Within DFT-PBEsol, the point defect Cu(i) (q = 0) in fluorite calcium fluoride (in the calcium-rich limit, using a cell of 24 atoms) is found to have a formation energy of 5.40 eV. monoclinic AlInGa4Sb6 (space group Cm) was studied in DFT-PBE, where its D_calc equals 5.125 g/cm^3, its mean NN distance equals 2.703 angstrom, its lattice constant a equals 7.698 angstrom, its lattice parameter b equals 13.34 angstrom, its lattice parameter c equals 7.704 angstrom and its cell angle beta (conventional cell) equals 109.5 °. Within DFT (LDA), the point defect Vac(Al) (q = 0) in monoclinic Cu2GaAlO4 (space group C2/m) (biaxially strained by +2.4% in the (10-10) plane, cell of 32 atoms) is found to have a total spin magnetic moment of the cell of 2.996 μB and a largest single-site spin moment (m_max) of 0.342 μB. Experiment gives TiSi2 (Fddd) a work function of 3.95 eV. C54 titanium disilicide (010) (space group Fddd) (film 8.3 angstroms in thickness) was studied in DFT-PBE, where its vacuum work function equals 4.50 eV. Within DFT-PBE, hexagonal MgCo6P4 (space group P-6m2) is found to have a DOS within ~0.4 eV of EF of 0.599 states/eV per atom. Experimentally, CdO (Fm-3m) has a mean surface energy of 0.5 J/m² (rough surface enthalpy from heat of dissolution of powder, heat of solution calorimetry). Within BLYP, the (11-20) surface of wurtzite CdO (space group P63mc) (7.3 Å film) (remark: doubtful: it includes the strain energy of another functional's geometry) is found to have a surface energy γ of 0.69 J m-2. Within DFT-PBEsol, the point defect N(O) (site 1 of 4) in tetragonal KLaFeTaO6 (space group P4mm) (16.7% N doping) (remark: not the ground state) is found to have a lattice constant a of 3.928 angstrom, a lattice parameter c of 7.758 angstrom, a mean dopant-site bond length (CN = 2) of 2.000 angstrom and a volume change per atom of -1.679 %. V substituting for W (next to 1 Ge and 9 Si) in W3GeSi5 (space group Fmm2) (1 in 9) was studied in PET-OMat-S (machine-learned potential), where its energy of substitution equals -0.42 eV. The point defect Sn(Al) (next to 1 Al and 3 Te) in a sheet of Al2TeSe (1 out of 18) was studied in DFT-PBE (remark: doubtful), where its total spin magnetic moment of the cell equals 1 μB. anti-CdCl2-type cesium oxide (11-20) (space group R-3m) (film 4.1 angstroms in thickness) was studied in DFT-PBEsol, where its surface energy γ equals 0.14 J m-2. The point defect Ge(Bi) in cubic Na3BiSe4 (space group I-43m) (1 out of 4) was studied in SCAN, where its calculated largest gap near EF equals 1.349 eV and its calculated gap between the highest occupied and lowest unoccupied levels equals 0.000 eV. tetragonal TiRhCoAl (space group P4mm) was studied in DFT-PBEsol, where its C13 equals 154.7 GPa, its C33 equals 311.2 GPa, its C44 equals 89.47 GPa, its νH equals 0.335, its isotropic aggregate VP equals 6.302 km s⁻¹ and its transverse acoustic velocity vT in polycrystalline form equals 3.137 km s⁻¹. The point defect In(Ag) (q = 0) in tetragonal silver indium sulfide (32-site supercell) was studied in DFT-PBEsol, where its average nearest-neighbor outward relaxation at the defect site equals 0.204 angstrom and its largest displacement of a host atom equals 0.211 angstrom. The point defect P(Se) in monoclinic SnSSe (space group P2/m) (1 out of 8) was studied in r2SCAN+rVV10 (remark: doubtful: it includes the strain energy of another functional's geometry), where its energy of substitution equals 2.03 eV. rhombohedral CdHgAsI (space group R3m) was studied in MACE-MPA-0 (machine-learned potential), where its volume per atom equals 35.5 Å³ per atom. A (001)-oriented film of W2Mo (around 14 Å in thickness) was studied in DFT-PBEsol, where its DOS within ~0.2 eV of EF equals 0.780 states/eV per atom. The point defect Vac(C) (q = 0) (site 3 of 4) in trigonal ZrTa2C3 (space group P-3m1) (36-site supercell) was studied in DFT (r2SCAN), where its DOS within ~0.4 eV of EF equals 0.286 states/eV per atom. Within DFT (LDA), the point defect Vac(Ga) (q = 0) (site 3 of 3) in triclinic InGa3P3As (space group P1) (32-atom cell, μi = μi(pure element)) (remark: doubtful: it includes the strain energy of another functional's geometry) is found to have a formation energy of 4.25 eV. Within PBE+D3(BJ), a two-dimensional crystal of monoclinic ZrSnS2Se2 (space group P2/m) (1 monolayer) (remark: doubtful) is found to have a DOS within ~0.2 eV of EF of 0.129 states/eV per atom. Within DFT (r2SCAN), the point defect Al(Si) in orthorhombic TiGeSi (space group F222) (1 out of 12) is found to have a DOS within ~0.4 eV of EF of 0.368 states/eV per atom. Mg2SnSiN4 (space group Pm) was studied in DFT-PBE, where its D_calc equals 4.113 g/cm^3, its mean NN distance equals 1.883 angstrom, its average nearest-neighbor distance around Sn (CN = 4) equals 2.112 angstrom and its average nearest-neighbor distance around Si (CN = 4) equals 1.856 angstrom. orthorhombic InAlPAs (space group Pmm2) was studied in PET-OMat-S (machine-learned potential), where its volume per atom equals 24.8 Å³ per atom. cubic Pb4Se3S (space group Pm-3m) was studied in DFT (LDA), where its highest Gamma-point phonon wavenumber of the calculated cell equals 103.7 cm⁻¹. Within MACE-MPA-0 (machine-learned potential), NiAgCu4 (space group Cm) is found to have a formation energy from the elements of 0.09 eV per atom.